Q: What does PBE+D3(BJ) give for vanadium disulfide (P-3m1)?
A: The B_0 is 55 GPa.

Task: estimate the DFT (PBE) result for Ga3AlN4 (P-43m) (+1% uniaxial deformation along [111], cell otherwise fixed).
Answer: average nearest-neighbor distance 1.936 Å, shortest N–neighbor distance in the first coordination shell 1.912 Å and maximum first-shell N–neighbour separation r_max 1.982 Å

Q: What does DFT-LDA give for TiSnS4 (P-3m1) (ε_biax = +2.4% in the (0001) plane) (remark: without LO-TO splitting)?
A: The highest Γ-point phonon frequency is 359 cm-1.

Task: estimate the DFT-LDA result for RuCo2Cu (Imm2) (-4.5% uniaxial deformation along [010]).
Answer: magnetic moment per atom 0.56 μB per atom

Q: What does DFT (PBEsol) give for nickel monosilicide (Pmmn) (+1.5% uniaxial deformation along [010])?
A: The density of electronic states g(E) within roughly 0.2 eV on either side of the Fermi level is 0.274 states/eV per atom and the avg. Fermi velocity v_F is 5.801 10⁵ m/s.

Task: estimate the DFT (PBEsol) result for InGaSb2 (P3m1) (remark: without LO-TO splitting).
Answer: highest Γ-point phonon frequency 205 cm-1

Task: estimate the revPBE result for delafossite CuInO2 (R-3m) (remark: doubtful: the gap is so narrow that the bands may be crossed or inverted).
Answer: theoretical E_gap 0.11 eV

Task: estimate the DFT (PBEsol) result for Ti3VSi8 (C222) (+1% biaxial strain in the (001) plane).
Answer: theoretical E_gap 0.00 eV